Simulation summary

| formula | functional | remark | energy required to form an Al vacancy [eV] | energy of formation of an Al self-interstitial [eV] |
|---|---|---|---|---|
| Al self-diffusion along the Σ5 (310)[001] symmetric tilt grain boundary in fcc Al | r2SCAN | this method missed its lab check | 0.58 | 0.47 |